First-principles data

optB88-vdW//rev-vdW-DF2 predicts that the conversion of adsorbed 1,3-cyclohexadiene into cyclo[CH2CHCHCHCHCH]* and H* on Rh(111) precovered with 3.0 CH2CHCH2/nm² (1.01 nm² cell, chd: 1,3-cyclohexadiene) (remark: the same calculation in rev-vdW-DF2 missed its lab check on clean surfaces' barriers; the layer rearranges into a higher form than its reference, and a lower one may exist; the barrier may be too high, as the path starts above the reactants' lowest state) has an activation energy from the adsorbed reactant of 0.42 eV.
RPBE//rev-vdW-DF2 predicts that the reaction AlH(CH3)2* → Al(CH3)2* + H* on Al/Sc-terminated Al3Sc(111) precovered with 3.0 (Cp) per nm² (cell cross-section 2.03 nm^2) (remark: the surface itself rearranges; may include a further rebuilding of the surface) has an activation energy from the adsorbed reactant of 0.18 eV, a reverse activation barrier from the separately adsorbed products of 0.32 eV and an energy of the activated complex relative to the reactant in the gas phase of -0.12 eV.
rev-vdW-DF2 predicts that Al(C2H5)F(a) → AlF(a) + C2H5(a), RuAl(110), Al/Ru termination (remark: this method missed its lab check) has an activation energy from the adsorbed reactant of 0.11 eV.
optB88-vdW//rev-vdW-DF2 gives the reaction HF* → F* + H* on Al/Cu-terminated θ-CuAl2(101) (remark: the same calculation in rev-vdW-DF2 missed its lab check) an activation energy from the adsorbed reactant of 0.04 eV and an energy of the activated complex relative to the reactant in the gas phase of -0.23 eV.
r2SCAN+rVV10//rev-vdW-DF2 predicts that the reaction RuCp2* → Ru(cyclo[CCHCHCHCH])(Cp)* + H* on Ru(10-15) precovered with 8.9 NH per nm² (1.69 nm² cell) (remark: the same calculation in rev-vdW-DF2 missed its lab check on clean surfaces' barriers) has an activation energy from the adsorbed reactant of 0.66 eV.
rev-vdW-DF2 gives the reaction CH3CH2OH* → CH3CH2O* + H* on Ir(111) precovered with 3.1 acac per nm² (1.61 nm² cell, acac: acetylacetonate) (remark: this method missed its lab check on clean surfaces' barriers; the layer has a lower arrangement that the search missed; the layer rearranges into a lower form than its reference; the search may have missed a lower arrangement of the layer) an activation energy from the adsorbed reactant of 0.72 eV.
rev-vdW-DF2 predicts that the reaction W((CH3)3CN)2(N(CH3)2)2* → W((CH3)3CN)(N(CH3)2)2* + (CH3)3CN* on W(110) (remark: this method missed its lab check) has an activation energy from the adsorbed reactant of 0.50 eV and an energy of the activated complex relative to the reactant in the gas phase of -4.08 eV.
optB88-vdW//rev-vdW-DF2 gives dissociation of surface-bound cyclo[CH(CH2CH3)CH2CH2CH2CH2] into cyclo[C(CH2CH3)CH2CH2CH2CH2]* and H* on Ni2Al3(10-11) terminated by Al (remark: the same calculation in rev-vdW-DF2 missed its lab check) an activation energy from the adsorbed reactant of 1.61 eV and an energy of the activated complex relative to the reactant in the gas phase of 0.92 eV.
RPBE//rev-vdW-DF2 predicts that CH2CC(ads) → CHCC(ads) + H(ads) on CoSi2(110) with mixed Co/Si termination has an activation energy from the adsorbed reactant of 0.86 eV.
rev-vdW-DF2 gives the reaction SiH2Cl2* → SiH2Cl* + Cl* on Si-terminated MnP-type RhSi(011) (axes b < a < c) precovered with 10.1 F per nm² (1.58 nm² cell) (remark: this method missed its lab check on clean surfaces' barriers; the surface itself rearranges; the layer rearranges into a lower form than its reference; the layer has a lower arrangement that the search missed; counts from the reactant's rearranged layer; the top may be too high, as its layer is in a higher form than the reactant's; may include a further rebuilding of the surface; only an estimate, as no saddle converged) an activation energy from the adsorbed reactant of 0.45 eV.
optB88-vdW//rev-vdW-DF2 predicts that the reaction Ni(CH2CHCH2)(Cp)* → Ni(CH2CHCH2)* + (Cp)* on Ni/Si-terminated NiSi(111) precovered with 2.6 Si per nm² (cell cross-section 1.16 nm^2) (remark: the same calculation in rev-vdW-DF2 missed its lab check on clean surfaces' barriers; DFT didn't follow the whole path) has an activation energy from the adsorbed reactant of 0.84 eV.
r2SCAN+rVV10//rev-vdW-DF2 predicts that the reaction MoH2Cp2* → MoH2(Cp)* + (Cp)* on Mo(110) precovered with 4.6 H per nm² (1.75 nm² cell) (remark: the same calculation in rev-vdW-DF2 missed its lab check on clean surfaces' barriers; an adsorbate's ring lies on the surface, and has nearly left its metal) has an activation energy from the adsorbed reactant of 0.29 eV.
RPBE//rev-vdW-DF2 gives the reaction C2H5* → C2H4* + H* on Mo/Si-terminated tetragonal MoSi2(110) an activation energy from the adsorbed reactant of 0.74 eV.
rev-vdW-DF2 predicts that dissociation of adsorbed SiHOC(CH3)(CHC(CH3)(O)) into adsorbed SiOC(CH3)(CHC(CH3)(O)) and an adsorbed H atom on the (111) surface of Pt (remark: this method missed its lab check) has an activation energy from the adsorbed reactant of 0.44 eV.
RPBE//rev-vdW-DF2 gives the reaction Cu(hfac)(vtms)* → Cu(CF3C(O)CC(CF3)O)(vtms)* + H* on Al/Cu-terminated η2-CuAl(001) (axes b < c < a) (hfac: hexafluoroacetylacetonate, vtms: vinyltrimethylsilane, SiC5H12) (remark: the barrier may be too low, as DFT didn't follow the whole path; a much lower path may exist; it probably has a faster way to split) an activation energy from the adsorbed reactant of 1.61 eV and an energy of the activated complex relative to the reactant in the gas phase of 0.35 eV.
RPBE//rev-vdW-DF2 predicts that the reaction Si2H6* → SiH3SiH2* + H* on Si-terminated NiSi2(111) precovered with 7.8 CO per nm² (1.15 nm² cell) (remark: the surface itself rearranges; the layer rearranges into a lower form than its reference; the layer has a lower arrangement that the search missed; counts from the reactant's rearranged layer; the top may be too high, as its layer is in a higher form than the reactant's; the layer is metastable; only an estimate, as no saddle converged; the reactant is unbound in this method, so this means little) has an activation energy from the adsorbed reactant of 0.75 eV.